First-principles data

amorphous SiO₂ with 4.1 OH/nm², reaction [C5H9O2]* + MoO2Cl2 → Cl* + [C5H9O2]MoO2Cl at a full inhibitor layer of pivalic acid (bound by tBuCOOH + OH* → C5H9O2* + H2O; 2.8 per nm²), less one molecule per cell,, 10 Pa gas pressure, 1.45 nm² cell / transition-state theory on rev-vdW-DF2//r2SCAN+rVV10 (remark: not checked against measurements; one patch of a glass that a learned potential made; the slab has a lower form; with estimated vibrations) / log₁₀ of the net reaction rate per surface site (s⁻¹) at 250 °C, side reactions ignored: -11.2 / log₁₀ of the net reaction rate per surface site (s⁻¹) at 400 °C, side reactions ignored: -9.0 / log₁₀ of the net reaction rate per surface site (s⁻¹) at 550 °C, side reactions ignored: -7.5
model native oxide of Mo: a-MoO₃, 4.1 OH nm⁻², reaction [C2H5O]* + Hf(NMe2)4 → NMe2* + [C2H5O]Hf(NMe2)3 (Hf(NMe2)4 = tetrakis(dimethylamido)hafnium) at a full inhibitor layer of ethanol (bound by EtOH + OH* → C2H5O* + H2O; 3.4 per nm²), less one molecule per cell,, 10 Pa gas pressure, 1.46 nm² cell / transition-state theory on r2SCAN+rVV10 (remark: not checked against measurements; a higher saddle may lie on the way; a structure isn't fully relaxed; from a constrained structure, not a true saddle; one patch of a glass that a learned potential made; with estimated vibrations) / log₁₀ of the net reaction rate per surface site (s⁻¹) at 150 °C, side reactions ignored: 3.4 / log₁₀ of the net reaction rate per surface site (s⁻¹) at 250 °C, side reactions ignored: 4.1 / log₁₀ of the net reaction rate per surface site (s⁻¹) at 350 °C, side reactions ignored: 4.0
pristine Ru(0001), reaction Hf(NMe2)4 → Hf(NMe2)3* + NMe2* (Hf(NMe2)4 = tetrakis(dimethylamido)hafnium) at a full inhibitor layer of butanal (bound by butanal → C4H7O* + ½ H2; 3.8 per nm²), less one molecule per cell,, 10 Pa gas pressure, 1.57 nm² cell / transition-state theory on rev-vdW-DF2//r2SCAN+rVV10 (remark: not checked against measurements; a higher saddle may lie on the way; the inhibitors move aside, over an unknown barrier; the product can fall back, so it assumes a further step that takes 1 s; with estimated vibrations) / log₁₀ of the net reaction rate per surface site (s⁻¹) at 150 °C, side reactions ignored: -5.5 / log₁₀ of the net reaction rate per surface site (s⁻¹) at 250 °C, side reactions ignored: -8.3 / log₁₀ of the net reaction rate per surface site (s⁻¹) at 350 °C, side reactions ignored: -10.2
bare Cu(111), reaction HfCp(NMe2)3 → Hf(C5H5)(NMe2)2* + NMe2* (HfCp(NMe2)3 = (cyclopentadienyl)tris(dimethylamido)hafnium) at a full inhibitor layer of methanesulfonic acid (bound by MeSO3H → CH3SO3* + ½ H2; 5.4 per nm²), 1.48 nm² cell, gas at 10 Pa / transition-state theory on r2SCAN+rVV10 (remark: not checked against measurements; a lower path may exist; a surface atom is drawn up, over an unknown barrier; an inhibitor lifts off the surface, over an unknown barrier; an unconfirmed saddle; includes a rearrangement of the surface; the inhibitors move aside, over an unknown barrier; the product can fall back, so it assumes a further step that takes 1 s; the reference layer relaxed to a lower form; with estimated vibrations) / log₁₀ of the net reaction rate per surface site (s⁻¹) at 150 °C, side reactions ignored: -24.5 / log₁₀ of the net reaction rate per surface site (s⁻¹) at 250 °C, side reactions ignored: -23.1 / log₁₀ of the net reaction rate per surface site (s⁻¹) at 350 °C, side reactions ignored: -22.2
bare W(110), reaction HfCl4 → HfCl3* + Cl* at a full inhibitor layer of benzotriazole (bound by benzotriazole → C6H5N3*; 2.0 per nm²), less one molecule per cell,, 1.48 nm² cell, gas at 10 Pa / transition-state theory on r2SCAN+rVV10 (remark: not checked against measurements; the product can fall back, so it assumes a further step that takes 1 s; with estimated vibrations) / log₁₀ of the net reaction rate per surface site (s⁻¹) at 150 °C, side reactions ignored: -4.8 / log₁₀ of the net reaction rate per surface site (s⁻¹) at 250 °C, side reactions ignored: -3.8 / log₁₀ of the net reaction rate per surface site (s⁻¹) at 350 °C, side reactions ignored: -3.1
NH₂/NH₃-terminated AlN(0001), with NH₂ on 3/4 and NH₃ on 1/4 of the topmost Al atoms, reaction N-H* + SiMe3(NMe2) → N-SiMe3* + HNMe2 (SiMe3(NMe2) = (dimethylamino)trimethylsilane), 10 Pa gas pressure, 1.00 nm² cell / transition-state theory on HSE06-D3(BJ)//r2SCAN+rVV10 (remark: r2SCAN+rVV10 missed its lab check on sticking probabilities; a lower path may exist; the polar slab has an unscreened field) / log₁₀ of the net reaction rate per surface site (s⁻¹) at 150 °C, side reactions ignored: -30.0 / log₁₀ of the net reaction rate per surface site (s⁻¹) at 250 °C, side reactions ignored: -24.9 / log₁₀ of the net reaction rate per surface site (s⁻¹) at 350 °C, side reactions ignored: -21.4 / log₁₀ of the net reaction rate per surface site (s⁻¹) at 450 °C, side reactions ignored: -18.9
β-Si3N4(0001) with 6.0 OH and 6.0 NH per nm², reaction O-H* + HfCp2Me2 → O-Hf(C5H5)2Me* + CH4 (HfCp2Me2 = bis(cyclopentadienyl)dimethylhafnium), 1.50 nm² cell, gas at 10 Pa / transition-state theory on HSE06-D3(BJ)//r2SCAN+rVV10 (remark: r2SCAN+rVV10 missed its lab check on sticking probabilities; the slab has a lower form) / log₁₀ of the net reaction rate per surface site (s⁻¹) at 150 °C, side reactions ignored: 1.9 / log₁₀ of the net reaction rate per surface site (s⁻¹) at 250 °C, side reactions ignored: 1.2 / log₁₀ of the net reaction rate per surface site (s⁻¹) at 350 °C, side reactions ignored: 0.7 / log₁₀ of the net reaction rate per surface site (s⁻¹) at 450 °C, side reactions ignored: 0.4
NH-functionalized TiN(111) with all sites of the next N plane taken by NH, reaction N-H* + Ru(EtCp)2 → N-Ru(EtCp)* + EtCpH (Ru(EtCp)2 = bis(ethylcyclopentadienyl)ruthenium), 10 Pa gas pressure, 0.93 nm² cell / transition-state theory on r2SCAN+rVV10 (remark: this method missed its lab check on sticking probabilities; a structure isn't fully relaxed; crowded by its periodic images; the path was followed in a higher electronic state) / log₁₀ of the net reaction rate per surface site (s⁻¹) at 150 °C, side reactions ignored: -25.4 / log₁₀ of the net reaction rate per surface site (s⁻¹) at 250 °C, side reactions ignored: -20.5 / log₁₀ of the net reaction rate per surface site (s⁻¹) at 350 °C, side reactions ignored: -17.2 / log₁₀ of the net reaction rate per surface site (s⁻¹) at 450 °C, side reactions ignored: -14.7
amorphous Al₂O₃ with 7.2 OH/nm², reaction O-H* + WCl5 → O-WCl4* + HCl at a full inhibitor layer of acetylacetone (enol) (bound by Hacac + OH* → C5H7O2* + H2O; 3.6 per nm²), 10 Pa gas pressure, 1.11 nm² cell / transition-state theory on HSE06-D3(BJ)//r2SCAN+rVV10 (remark: not checked against measurements; a surface atom is drawn up, over an unknown barrier; an unconfirmed saddle; one patch of a glass that a learned potential made; the slab has a lower form; with estimated vibrations) / log₁₀ of the net reaction rate per surface site (s⁻¹) at 250 °C, side reactions ignored: -9.7 / log₁₀ of the net reaction rate per surface site (s⁻¹) at 400 °C, side reactions ignored: -7.7 / log₁₀ of the net reaction rate per surface site (s⁻¹) at 550 °C, side reactions ignored: -6.4
W native oxide, modeled as a-WO₃ with 4.1 OH/nm², reaction HfCp(NMe2)3 → Hf(C5H5)(NMe2)2* + NMe2* (HfCp(NMe2)3 = (cyclopentadienyl)tris(dimethylamido)hafnium), 10 Pa gas pressure, 1.46 nm² cell / transition-state theory on r2SCAN+rVV10 (remark: this method missed its lab check on sticking probabilities; one patch of a glass that a learned potential made; the product can fall back, so it assumes a further step that takes 1 s; with estimated vibrations) / log₁₀ of the net reaction rate per surface site (s⁻¹) at 150 °C, side reactions ignored: -0.1 / log₁₀ of the net reaction rate per surface site (s⁻¹) at 250 °C, side reactions ignored: -1.9 / log₁₀ of the net reaction rate per surface site (s⁻¹) at 350 °C, side reactions ignored: -4.4 / log₁₀ of the net reaction rate per surface site (s⁻¹) at 450 °C, side reactions ignored: -6.2
amorphous InGaZnO₄ with 6.9 OH/nm², reaction O-H* + HfCl4 → O-HfCl3* + HCl at a full inhibitor layer of (dimethylamino)trimethylsilane (bound by SiMe3(NMe2) + H* → SiC3H9* + C2H7N; 3.4 per nm²), less one molecule per cell,, 10 Pa gas pressure, 1.16 nm² cell / transition-state theory on ωB97M-V//r2SCAN+rVV10 (remark: not checked against measurements; from a constrained structure, not a true saddle; one patch of a glass that a learned potential made; the rate leaves out the wait in a deeper state, so may be far too fast; the slab has a lower form; the top may be a constrained point on the way into the layer; with estimated vibrations) / log₁₀ of the net reaction rate per surface site (s⁻¹) at 150 °C, side reactions ignored: 2.1 / log₁₀ of the net reaction rate per surface site (s⁻¹) at 250 °C, side reactions ignored: 1.6 / log₁₀ of the net reaction rate per surface site (s⁻¹) at 350 °C, side reactions ignored: 1.3
Si(110) slab with one H adsorbed on each Si atom of the top layer, reaction Si-H* + SiMe3(NMe2) → Si-SiMe3* + HNMe2 (SiMe3(NMe2) = (dimethylamino)trimethylsilane), 10 Pa gas pressure, 1.25 nm² cell / transition-state theory on r2SCAN+rVV10 (remark: this method missed its lab check on sticking probabilities; a higher saddle may lie on the way; the saddle covers only part of the step) / log₁₀ of the net reaction rate per surface site (s⁻¹) at 150 °C, side reactions ignored: -19.8 / log₁₀ of the net reaction rate per surface site (s⁻¹) at 250 °C, side reactions ignored: -16.5 / log₁₀ of the net reaction rate per surface site (s⁻¹) at 350 °C, side reactions ignored: -14.3 / log₁₀ of the net reaction rate per surface site (s⁻¹) at 450 °C, side reactions ignored: -12.7
amorphous HfO₂ with 6.7 OH/nm², reaction O-H* + SiMe3(NEt2) → O-SiMe3* + HNEt2 (SiMe3(NEt2) = (diethylamino)trimethylsilane), 10 Pa gas pressure, 1.19 nm² cell / transition-state theory on HSE06-D3(BJ)//r2SCAN+rVV10 (remark: r2SCAN+rVV10 missed its lab check on sticking probabilities; one patch of a glass that a learned potential made; the saddle covers only part of the step) / log₁₀ of the net reaction rate per surface site (s⁻¹) at 150 °C, side reactions ignored: -1.8 / log₁₀ of the net reaction rate per surface site (s⁻¹) at 250 °C, side reactions ignored: -2.3 / log₁₀ of the net reaction rate per surface site (s⁻¹) at 350 °C, side reactions ignored: -2.6 / log₁₀ of the net reaction rate per surface site (s⁻¹) at 450 °C, side reactions ignored: -2.8
amorphous TiO₂ with 4.1 OH/nm², reaction O-H* + Ru(EtCp)(NC4H4) → O-Ru(NC4H4)* + EtCpH (Ru(EtCp)(NC4H4) = (ethylcyclopentadienyl)(pyrrolyl)ruthenium), 10 Pa gas pressure, 1.46 nm² cell / transition-state theory on rev-vdW-DF2//r2SCAN+rVV10 (remark: this method missed its lab check on sticking probabilities; one patch of a glass that a learned potential made; other bonds change too; the product can fall back, so it assumes a further step that takes 1 s; the saddle may be that of another motion; with estimated vibrations) / log₁₀ of the net reaction rate per surface site (s⁻¹) at 150 °C, side reactions ignored: -18.7 / log₁₀ of the net reaction rate per surface site (s⁻¹) at 250 °C, side reactions ignored: -16.3 / log₁₀ of the net reaction rate per surface site (s⁻¹) at 350 °C, side reactions ignored: -16.0 / log₁₀ of the net reaction rate per surface site (s⁻¹) at 450 °C, side reactions ignored: -15.8
bare Pt(111), reaction Hf(NMe2)4 → Hf(NMe2)3* + NMe2* (Hf(NMe2)4 = tetrakis(dimethylamido)hafnium) at a full inhibitor layer of butanethiol (bound by BuSH → C4H9S* + ½ H2; 5.4 per nm²), less one molecule per cell,, 1.67 nm² cell, gas at 10 Pa / transition-state theory on r2SCAN+rVV10 (remark: not checked against measurements; a surface atom is drawn up, over an unknown barrier; an unconfirmed saddle; the inhibitors move aside, over an unknown barrier; the product can fall back, so it assumes a further step that takes 1 s; with estimated vibrations) / log₁₀ of the net reaction rate per surface site (s⁻¹) at 150 °C, side reactions ignored: -34.1 / log₁₀ of the net reaction rate per surface site (s⁻¹) at 250 °C, side reactions ignored: -31.1 / log₁₀ of the net reaction rate per surface site (s⁻¹) at 350 °C, side reactions ignored: -29.0
bare C54-TiSi2(001), reaction Hf(NMe2)4 → Hf(NMe2)3* + NMe2* (Hf(NMe2)4 = tetrakis(dimethylamido)hafnium) at a full inhibitor layer of pyridine (bound by pyridine → C5H4N* + H*; 3.8 per nm²), less one molecule per cell,, 1.57 nm² cell, gas at 10 Pa / transition-state theory on r2SCAN+rVV10 (remark: not checked against measurements; an unconfirmed saddle; the inhibitors move aside, over an unknown barrier; the product can fall back, so it assumes a further step that takes 1 s; the slab has a lower form; with estimated vibrations) / log₁₀ of the net reaction rate per surface site (s⁻¹) at 150 °C, side reactions ignored: -31.5 / log₁₀ of the net reaction rate per surface site (s⁻¹) at 250 °C, side reactions ignored: -27.1 / log₁₀ of the net reaction rate per surface site (s⁻¹) at 350 °C, side reactions ignored: -25.5
a-Si₂N₂O (NH₂: 1.7 nm⁻², OH: 3.4 nm⁻², NH: 3.4 nm⁻²), reaction NH2* + BuSH → SBu* + NH3 (BuSH = butanethiol), 10 Pa gas pressure, 1.18 nm² cell / transition-state theory on HSE06-D3(BJ)//r2SCAN+rVV10 (remark: r2SCAN+rVV10 missed its lab check on sticking probabilities; its edge-sharing tetrahedra may be unusually reactive; one patch of a glass that a learned potential made; the slab has a lower form) / log₁₀ of the net reaction rate per surface site (s⁻¹) at 150 °C, side reactions ignored: -7.2 / log₁₀ of the net reaction rate per surface site (s⁻¹) at 250 °C, side reactions ignored: -6.1 / log₁₀ of the net reaction rate per surface site (s⁻¹) at 350 °C, side reactions ignored: -5.4 / log₁₀ of the net reaction rate per surface site (s⁻¹) at 450 °C, side reactions ignored: -4.8
monoclinic ZrO₂(1̄11), hydroxylated (4.5 bridging OH per nm²), reaction O-H* + Ru(EtCp)2 → O-Ru(EtCp)* + EtCpH (Ru(EtCp)2 = bis(ethylcyclopentadienyl)ruthenium) at a full inhibitor layer of bis(dimethylamino)dimethylsilane (bound by SiMe2(NMe2)2 + H* → SiC4H12N* + C2H7N; 2.3 per nm²), less one molecule per cell,, 10 Pa gas pressure, 1.33 nm² cell / transition-state theory on ωB97M-V//r2SCAN+rVV10 (remark: not checked against measurements; with estimated vibrations) / log₁₀ of the net reaction rate per surface site (s⁻¹) at 150 °C, side reactions ignored: -23.7 / log₁₀ of the net reaction rate per surface site (s⁻¹) at 250 °C, side reactions ignored: -19.0 / log₁₀ of the net reaction rate per surface site (s⁻¹) at 350 °C, side reactions ignored: -16.2
bare Mo(110), reaction HCOOH → O2CH* + H* (by O-H scission), 1.12 nm² cell, gas at 10 Pa / transition-state theory on r2SCAN+rVV10 (remark: this method missed its lab check on sticking probabilities; with estimated vibrations) / log₁₀ of the net reaction rate per surface site (s⁻¹) at 150 °C, side reactions ignored: 4.6 / log₁₀ of the net reaction rate per surface site (s⁻¹) at 250 °C, side reactions ignored: 4.5 / log₁₀ of the net reaction rate per surface site (s⁻¹) at 350 °C, side reactions ignored: 4.5 / log₁₀ of the net reaction rate per surface site (s⁻¹) at 450 °C, side reactions ignored: 4.5